DFT results

Calculations on Ru(dmpd)2* → Ru(CH3C(CH)CHC(CH2)CH3)(dmpd)* + H* on Ru(10-15) with 5.9 CO nm⁻² preadsorbed (1.69 nm² cell, dmpd: 2,4-dimethylpentadienyl) with optB88-vdW//rev-vdW-DF2 (remark: the same calculation in rev-vdW-DF2 missed its lab check on clean surfaces' barriers; it binds differently on the clean surface) yield a coverage-induced shift of the transition-state energy from its clean-surface value, both relative to the gas phase of 1.08 eV.